| Crystal | System | Functional | Remark | Energy of adsorption (negative = exothermic) [eV] |
|---|---|---|---|---|
| AlH(CH3)2 adsorbed on the Al/Ni-terminated (110) surface of NiAl precovered with 3.0 Me-amd per nm² | 1.64 nm² cell, Me-amd: N,N'-dimethylacetamidinate | rev-vdW-DF2 | this method missed its lab check on clean surfaces | -0.95 |